Simulation summary

DFT (PBEsol) run on SiTe2 (space group I-42d) finished: density = 4.845 g/cm³, mean distance to the nearest neighbour = 2.526 Å, lattice constant a = 6.283 Å, lattice constant c = 9.839 Å, mean distance from the Te site to its 2 nearest neighbours = 2.526 Å; vs experiment: SiTe2 (CdI2 type, P-3m1): density 4.39 g/cm³ (pycnometry)